Computed values

Compound, Space group, System, Method, Photon energy at which the absorption coefficient reaches 10 μm⁻¹ [eV], Reflectance R at λ = 589 nm [%], Refractive index at a wavelength of 589 nm, k at 589 nm, Refractive index at a wavelength of 193 nm, k at 193 nm, measured
ordered Sr0.5Ca0.5Se2, P4/nbm, -, evGW0@PBEsol, 3.460, 19.48, 2.580, 0.000, 2.368, 1.556, -
ordered CsMg0.5Cd0.5AgS2, C222, -, HSEsol, 4.014, 14.22, 2.211, 0.000, 2.074, 1.363, -
Mg2SiO4, P-3m1, "-2.25% strain along the [1-100] axis, no transverse cell relaxation", DFT-r2SCAN, 7.007, 5.982, 1.647, 0.000, 1.886, 0.071, "unstrained Mg2SiO4 (forsterite, Pnma): refractive index = 1.66 (at 589 nm)"
Be4HgTe5, I-4m2, -, DFT-HSE06, 2.634, 25.57, 3.046, 0.001, 2.151, 2.935, -